Calculated properties

At the PBEsol on HSE06 geometries level, N on O's site next to N on O's site in bixbyite In2O3 in Ia-3 (charge +2, spin 1, about C2 symmetry, nucleus: In with 5 O at 2.11 to 2.20 Å and 1 N at 2.47 Å, 2.47 Å from the atom with the most spin, mean of 2 alike) (remark: the isotropic part lacks core polarization) shows an A$_{iso}$(¹¹⁵In) of 104 MHz and an axial component of the ¹¹⁵In hyperfine tensor, (A∥ − a$_{iso}$)/2 of 9.98 MHz.
At the DFT-HSE06 level, a defect pair of a selenium atom occupying a phosphorus lattice site and a vacancy on the phosphorus sublattice in InP (charge +1, spin 1/2, about C1 symmetry, nucleus: In with 3 P at 2.56 to 2.62 Å and 1 In at 3.29 Å, 4.1 Å from the atom with the most spin) (remark: this charge is never the stable one; the isotropic part lacks core polarization) shows an A$_{iso}$(¹¹⁵In) of 1483 MHz and an axial component of the ¹¹⁵In hyperfine tensor, (A∥ − a$_{iso}$)/2 of 55.1 MHz.
At the r2SCAN on HSE06 geometries level, a tungsten atom occupying a gallium lattice site in InGaZnO$_{4}$ in P2/m (Ga and Zn ordered in rows, charge +2, spin 1/2, about Cs symmetry, nucleus: In with 6 O at 2.15 to 2.32 Å, 3.73 Å from the atom with the most spin) (remark: sensitive to the k-mesh; the isotropic part lacks core polarization) shows an A$_{iso}$(¹¹⁵In) of 99.9 MHz and an axial component of the ¹¹⁵In hyperfine tensor, (A∥ − a$_{iso}$)/2 of 3.93 MHz.